First-principles data

Compound & Symmetry & System & Theory & Remark & Result \\
\hline
a-InGaZnO4 obtained at a quenching rate of 3 K ps⁻¹ & - & O atom (bonded to 2 In, 1 Ga and 1 Zn; 3.90 Å from the defect) at an O vacancy (charge 0; the missing O was bonded to 2 Ga and 1 Zn; nearest metals Ga at 1.4 Å, Zn at 1.4 Å, Ga at 2.1 Å, Zn at 3.5 Å and Zn at 3.6 Å) & HSE06 on r2SCAN geometries & such values missed their lab check; a learned potential made the glass & C_Q(¹⁷O) -2.67 MHz \\
bare W(110) & - & reaction Ta(NMe2)5 → Ta(NMe2)4* + NMe2* (Ta(NMe2)5 = pentakis(dimethylamido)tantalum) at a full inhibitor layer of acetic acid (bound by AcOH → C2H3O2* + ½ H2; 7.4 per nm²), less one molecule per cell,, 1.48 nm² cell, gas at 10 Pa & transition-state theory on optB88-vdW//r2SCAN+rVV10 & not checked against measurements; from a constrained structure, not a true saddle; the inhibitors move aside, over an unknown barrier; with estimated vibrations & activation energy for reaction out of the adsorbed state from the Arrhenius equation at 250 °C 6.64 eV; log10 of the first-order rate constant for reaction of the adsorbed species, in s⁻¹, at 250 °C -54.4; decadic logarithm of the reaction probability per incident molecule at 250 °C -67.4 \\
amorphous Al2O3 with 7.2 OH per nm² & - & reaction O-H* + Ru(EtCp)2 → O-Ru(EtCp)* + EtCpH (Ru(EtCp)2 = bis(ethylcyclopentadienyl)ruthenium) at a full inhibitor layer of acetylacetone (enol) (bound by Hacac + OH* → C5H7O2* + H2O; 3.6 per nm²), less one molecule per cell,, 1.11 nm² cell & rev-vdW-DF2//r2SCAN+rVV10 & not checked against measurements; one patch of a glass that a learned potential made; the separated products may be too high; the slab has a lower form & ΔE, separated reactants → separated products 2.70 eV \\
monoclinic hafnia & - & interstitial Ru atom, charge +3, spin 1/2, about Ci symmetry, nucleus: O with 1 Ru at 2.01 Å and 3 Hf at 2.13 to 2.22 Å, 2.01 Å from the atom with the most spin, mean of 2 alike & PBEsol on HSE06 geometries & - & a_iso(¹⁷O) -1.80 MHz; electron–nuclear dipolar coupling constant T for ¹⁷O (A∥ = A_iso + 2T) -7.15 MHz; quadrupolar coupling constant χ of oxygen-17 -3.94 MHz; integrated spin magnetization in the atom's Voronoi volume 0.042 electrons \\
pristine Co(0001) & - & reaction Ru(tmm)(CO)3 → C7H5O3Ru* + H* (by C-H scission; Ru(tmm)(CO)3 = tricarbonyl(trimethylenemethane)ruthenium) at a full inhibitor layer of 3-hexyne (bound by hexyne → C6H9* + ½ H2; 3.4 per nm²), 1.47 nm² cell, gas at 10 Pa & transition-state theory on optB88-vdW//r2SCAN+rVV10 & not checked against measurements; assumes that the H is carried off; from a constrained structure, not a true saddle; the top may be a constrained point on the way into the layer; with estimated vibrations & log10 of net reaction events per site per second at 150 °C, disregarding competing reactions -23.9; log10 of net reaction events per site per second at 250 °C, disregarding competing reactions -19.8; log10 of net reaction events per site per second at 350 °C, disregarding competing reactions -17.0 \\
reaction Al(Me-amd)(CH3)* → Al(CH3)* + Me-amd* on Ru(10-11) & - & Me-amd: N,N'-dimethylacetamidinate & rev-vdW-DF2 & - & d(Al–N) at the transition state for the bond being cleaved 2.50 Å; magnitude of the imaginary vibrational wavenumber at the saddle point, slab kept rigid 42 cm^-1; transition-state net Bader charge of the adsorbate 0.68 e; ZPE(TS) − ZPE(reactant state) -0.02 eV \\
reaction Rh(hfac)* + O* → Rh* + CF3C(O)2CHC(CF3)O* on Rh(111) & - & hfac: hexafluoroacetylacetonate & harmonic transition-state theory on rev-vdW-DF2 & this method missed its lab check on barriers; the saddle is only one stage's, and another may be higher; DFT didn't follow the whole path & log10 of the site-normalized forward rate constant in s⁻¹ at unit coverages, 200 °C -3.0; log10 of the site-normalized forward rate constant in s⁻¹ at unit coverages, 300 °C -0.3; log10 of the site-normalized forward rate constant in s⁻¹ at unit coverages, 400 °C 1.7; log10 of the reverse rate constant in s⁻¹ at 300 °C, per site at unit coverages 8.4 \\
gas-phase reaction PH2(NiPr2) → PH3 + iPrN=CMe2 & - & - & PBE0-D3(BJ) & not checked against measurements & reaction enthalpy at 298 K 55.0 kJ mol⁻¹; ΔS_rxn at 298 K and 1 bar 172 J/(mol K) \\
electron-induced loss of a singly charged iodine cation from gas-phase SiHBrI2 leaving neutral SiHBrI and 2 free electrons & - & - & ωB97M-V//ωB97X-D3(BJ) & not checked against measurements & Eth (thermochemical, 0 K) 13.31 eV \\
an extra Sb atom in fluorosilicate glass (SiOF) with 7% F & - & charge 0, mean over cells & r2SCAN & not checked against measurements; the glass is a bond-switching model & migration barrier over 10 Å from the lowest-energy site 1.90 eV \\
pristine TiN(100) & - & Mo(C6H6)2 adsorbed, 1.16 nm² cell & r2SCAN+rVV10 & not checked against measurements; a structure isn't fully relaxed & E_ads of the molecule (negative = bound) -0.91 eV \\
Hf0.5Zr0.5O2 in the polar orthorhombic Pca2_1 structure with Y replacing 6.25% and Sc replacing 6.25% of the cations, charge-balanced by vacancies on 3.12% of the O sites & - & stress-free, one quasi-random Hf14Zr14Y2Sc2O62 cell, lowest unconstrained path found for polarization reversal in 32 formula units & r2SCAN+rVV10 & the polar phase is strongly distorted & volume per cation at the transition state 33.80 Å³; computed energy band gap (at the transition state) 4.13 eV \\
a-SiO2 with an OH site density of 4.1 sites/nm² & - & reaction O-H* + Hf(OiPr)4 → O-Hf(OiPr)3* + iPrOH (Hf(OiPr)4 = tetraisopropoxohafnium) at a full inhibitor layer of bis(dimethylamino)dimethylsilane (bound by SiMe2(NMe2)2 + H* → SiC4H12N* + C2H7N; 2.1 per nm²), 1.45 nm² cell, gas at 10 Pa & transition-state theory on ωB97M-V//r2SCAN+rVV10 & not checked against measurements; an unconfirmed saddle; one patch of a glass that a learned potential made; the separated products may be too high; the slab has a lower form; with estimated vibrations & log10 of net reaction events per site per second at 150 °C, disregarding competing reactions 0.6; log10 of net reaction events per site per second at 250 °C, disregarding competing reactions -0.5; log10 of net reaction events per site per second at 350 °C, disregarding competing reactions -1.2 \\
gaseous ZnCl2(py) & - & name: dichloro(pyridine)zinc & binary-encounter-Bethe (BEB) theory on Hartree-Fock orbitals with an ωB97M-V threshold & not checked against measurements & electron-impact TICS at 100 eV 19.5 Å²; electron-impact TICS at 200 eV 15.8 Å²; electron-impact TICS at 500 eV 9.59 Å²; electron-impact TICS at 1000 eV 5.93 Å² \\
V_O with added S near the a-HfO2/a-InGaZnO4 interface & - & 0.8 Å into the amorphous InGaZnO4 from interface 1 & HISS & one site in one model; a metastable level in HSE06; includes a wider rearrangement of the stack; the same calculation in HSE06 missed its lab check & Fermi level above the amorphous InGaZnO4 VBM at which charge states +3 and +2 have equal formation energy 1.83 eV; Fermi level above the amorphous InGaZnO4 VBM at which charge states +1 and 0 have equal formation energy 2.41 eV \\
zincblende SiGe & - & W atom occupying a Si lattice site, an ordered alloy, net spin 2 μB at charge 0 and 1 μB at charge -1 & HSE06 & the same atoms are lower as another defect; the spin is unsure; such values missed their lab check & E(q = 0, Req of q = -1) − E(q = 0, Req of q = 0) 0.05 eV; Huang–Rhys factor in charge state 0, starting from the geometry of charge state -1 2.1; effective phonon energy at charge 0, 0/-1 configuration coordinate 24 meV; E(q = -1, Req of q = 0) − E(q = -1, Req of q = -1) 0.05 eV; Huang–Rhys factor in charge state -1, starting from the geometry of charge state 0 2.1; effective phonon energy at charge -1, 0/-1 configuration coordinate 25 meV \\
Pca2₁ HfO2 with Al on 6.25% and Ta on 6.25% of the cation sites & - & stress-free, one quasi-random Hf28Al2Ta2O64 cell, single domain, axis 1 the long one and 3 along the polarization as counted from fluorite & PBEsol & not checked against measurements & d33 piezoelectric coefficient -2.0 pm/V; d31 piezoelectric coefficient -5.5 pm/V; d32 piezoelectric coefficient -1.6 pm/V; d15 piezoelectric coefficient -4.9 pm/V; d24 piezoelectric coefficient 8.5 pm/V; effective thin-film piezoelectric constant d33,f, clamped in plane, along c -3.90 pm/V \\
freestanding (100)-oriented tetragonal ZrO2 (P42/nmc) thin film with a thickness of 8 cation layers & - & indexed on a 3.6 × 3.6 × 5.2 Å cell, with 5 H2O taken up on each face per 37 Å² cell & r2SCAN on r2SCAN+rVV10 geometries & the same calculation in r2SCAN+rVV10 missed its lab check & surface energy per unit area (mean of both faces, relative to the crystal and free H2O at 0 K) -0.75 J/m^2 \\
interstitial H near the interface of HfO2/SiO2 on Si0.75Ge0.25(001) strained to Si & - & 1.6 Å into the amorphous SiO2 from interface 4, the lower (001) face of Si0.75Ge0.25 against SiO2, bonded to 1 O at charge +1, bonded to 1 Si at charge -1 & HSE06 & one site in one model; the H stays a proton, with its electrons on the stack's own atoms & net spin moment, q = 0 1 μB; d(H–O), shortest bond of the H atom, q = 0 0.969 Å; IAO partial charge on H (charge state 0) 0.40 e; largest Hirshfeld-projected spin on any one atom, an Si atom, charge state 0 0.51 μB \\
substitutional tungsten (W_Ga) with additional hydrogen near the a-Al2O3/a-InGa3Zn2O8 heterointerface & - & 0.6 Å into the amorphous InGa3Zn2O8 from interface 1 & r2SCAN & one site in one model; includes a wider rearrangement of the stack; the passivant doesn't stay bonded at the defect; an unsure charge correction; not checked against measurements & E_reaction (passivation, H2 reservoir) at EF = E_midgap of amorphous InGa3Zn2O8, negative for exothermic -3.07 eV \\
indium gallium oxide (amorphous, 2 In per 1 Ga) & - & O atom (bonded to 3 In and 1 Ga at 2.05 to 2.24 Å), defect-free, quenched sample 1 & r2SCAN with semicore states & such values missed their lab check; a learned potential made the glass & C_Q(¹⁷O) -1.98 MHz \\
Ru in place of one Mo atom 5.0 Å below the Si-terminated tetragonal MoSi2(112) surface & - & - & r2SCAN+rVV10 on rescaled rev-vdW-DF2 geometries & the same calculation in rev-vdW-DF2 missed its lab check on pure metals & substitutional formation energy E_form (Ru supplied by solid ruthenium, Mo removed to solid molybdenum) 0.08 eV \\
Al2La & #227 & native Al interstitial & RPBE & not checked against measurements & effective defect formation energy in the stoichiometric compound at 300 °C 2.84 eV \\
β-Si3N4(0001) with 6.0 NH2 and 6.0 NH per nm² & - & reaction N-SiHCl2* + NH3 → N-SiHCl(NH2)* + HCl (co-reactant's ligand exchange; following N-H* + SiHCl3 → N-SiHCl2* + HCl; the grafted Si is bonded to one NH of the surface), 1.50 nm² cell & rev-vdW-DF2//r2SCAN+rVV10 & r2SCAN+rVV10 missed its lab check on barriers & ΔE‡ (from the adsorbed state) 0.41 eV; saddle-point energy relative to the separated reactants 0.05 eV; overall energy barrier including desorption (largest rise from any state to a later one) 0.83 eV \\
the gas-phase reaction Ir(C5Me5)(chd) + NH3 → Ir(NH2)(chd) + C5Me5H & - & chd: 1,3-cyclohexadiene & PBE0-D3(BJ) & - & transition-state imaginary wavenumber (magnitude) 1104 cm^-1; r‡(N···H), breaking 1.380 Å; r‡(Ir···C), breaking 2.942 Å; forming C-H bond length in the transition state 1.310 Å; forming Ir-N bond length in the transition state 2.058 Å \\
reaction of Ga(C2H5)3 with HCl to form Ga(C2H5)2Cl and C2H6 in the gas phase & - & - & r2SCAN-D4//ωB97X-D3(BJ) & the same calculation in ωB97M-V missed its lab check on activation energies & 298 K activation enthalpy for the singlet channel measured from the separated-reactant asymptote -12.1 kJ mol⁻¹ \\
phosphorus-doped oxide (PSG) with 1 P per 8 Si (Si32P4O74 cell) & - & reaction P-O + H2O → P-OH + H-O of one molecule with one P-O bond, at one 1.57 Å bond picked as typical, with the attacked P bonded to 4 O, and the leaving O to 1 P and 1 Si at an angle of 132° to the bond & rev-vdW-DF2 on r2SCAN+rVV10 geometries & the same calculation in r2SCAN+rVV10 missed its lab check on reaction energies; the glass is a bond-switching model & product-state energy with the free molecule plus empty glass as the zero of energy (negative = more stable) 0.07 eV \\
NO on the silicon-terminated IrSi(011) surface, Miller index referred to axes b < a < c & - & - & detailed balance with unit sticking on optB88-vdW//rev-vdW-DF2 & the same calculation in rev-vdW-DF2 missed its lab check on binding energies & log₁₀ of the desorption rate coefficient in s⁻¹ at 200 °C 0.5; log₁₀ of the desorption rate coefficient in s⁻¹ at 300 °C 3.4; log₁₀ of the desorption rate coefficient in s⁻¹ at 400 °C 5.4 \\
amorphous SiCN:H dielectric whose H atomic fraction is 39% (represented by Si36N22C28H54) & - & reaction Si-H + H2 → Si-H + H2 of one molecule with one Si-H bond, at one 1.48 Å bond picked as typical, with the attacked Si bonded to 1 H, 1 N and 2 C, and the leaving H to 1 Si & r2SCAN+rVV10 & the glass is a bond-switching model; other bonds change too & ZPE correction to the TS energy (relative to the gas-phase molecule and the empty glass) 0.11 eV \\
antipolar orthorhombic (Pbca) ZrO2 with Ba on 3.12% of the cation sites and compensating vacancies on 1.56% of the O sites & - & clamped to the polar phase's (001) plane at -2% biaxial strain, in its own lowest orientation, one quasi-random Zr31BaO63 cell & r2SCAN+rVV10 & - & average Bader charge of Ba 1.54 e; average Bader charge of Zr 2.68 e; average Bader charge of O -1.34 e \\
S substituting for Al at the coincidence interface of NiAl(110) with O-terminated α-quartz SiO2(0001) & - & one solute atom per 1.74 nm², matched at 15:8 surface cells, rotated by 30°, SiO2 strained by 2.9% and 0.8% & RPBE & not checked against measurements; an idealized interface, with no sites tried inside the SiO2; the partner has distorted; a lower, rearranged form isn't counted; the solute relaxes over 1 Å off that site & solute segregation energy to the energetically preferred site from a substitutional site in bulk NiAl (negative if bound) -2.41 eV \\
atomic H on the Ru/Si-terminated CsCl-type RuSi(110) surface & - & 1.4 H atoms/nm², most stable site & rev-vdW-DF2 & this method missed its lab check on pure metals & adsorption energy of H relative to ½ H2(g) (negative = exothermic) -0.24 eV \\